[GGA-PBEsol] V3Ta2WC3 (space group P3m1): softest optical mode frequency at q = 0 (negative if unstable) = 62.40 1/cm, basal-plane resistivity due to electron-phonon scattering at 300 K = 24.59 micro-ohm cm, phonon-limited electrical resistivity ρ_c at 300 K = 19.59 micro-ohm cm, λ = 0.236, conduction-electron mean free path at 300 K = 8.844 nm
[MACE-MPA-0 (machine-learned potential)] GeSi5C2 (space group Amm2) (remark: doubtful: it relaxed to a cell whose proportions differ from the given one's by over 8%): softest optical mode frequency at q = 0 (negative if unstable) = 112.1 1/cm
[GGA-PBEsol] KSnS3 (space group P-1): softest optical mode frequency at q = 0 (negative if unstable) = 58.30 1/cm, mean high-frequency relative permittivity = 5.489, orientationally averaged refractive index in the long-wavelength limit = 2.343
[GGA-PBEsol] GaCd3Au4Mg4 (space group P-43m): softest optical mode frequency at q = 0 (negative if unstable) = 55.66 1/cm
[rVV10] Al2Ti4O11 (space group P-1): softest optical mode frequency at q = 0 (negative if unstable) = 79.69 1/cm
[HSE] Heusler SnCuRh2: softest optical mode frequency at q = 0 (negative if unstable) = 180.4 1/cm
[PET-MAD-S 1.6 (machine-learned potential)] ditungsten nitride (space group P63/mmc), (10-10) in-plane biaxial strain of +4.5%: softest optical mode frequency at q = 0 (negative if unstable) = 71.30 1/cm
[GGA-PBEsol] inverse Heusler Fe2CoSi (space group F-43m), -0.75% biaxial strain in the (001) plane: softest optical mode frequency at q = 0 (negative if unstable) = 269.3 1/cm
[r²SCAN] Zn4MgS3Te2 (space group Imm2), +2% uniaxial deformation along [100], cell otherwise fixed: softest optical mode frequency at q = 0 (negative if unstable) = 43.16 1/cm, mean high-frequency relative permittivity = 5.991, orientationally averaged refractive index in the long-wavelength limit = 2.448
[GGA-PBEsol] matlockite (PbFCl) (space group P4/nmm): softest optical mode frequency at q = 0 (negative if unstable) = 44.95 1/cm, isotropic average of the lattice thermal conductivity tensor at 300 K = 1.104 W m-1 K-1, lattice thermal conductivity perpendicular to the c axis at 300 K = 1.293 W m-1 K-1, c-axis lattice thermal conductivity at 300 K = 0.725 W m-1 K-1, Tr(κ_L)/3 at 300 K with zero isotopic mass variance = 1.106 W m-1 K-1
[vdW-DF-cx] Al2GaP2Sb (space group I-4m2): softest optical mode frequency at q = 0 (negative if unstable) = 67.81 1/cm
[GGA-PBEsol] Ga2PbS2Se2 (space group Cccm): softest optical mode frequency at q = 0 (negative if unstable) = 26.56 1/cm, mean high-frequency relative permittivity = 9.002, orientationally averaged refractive index in the long-wavelength limit = 3.000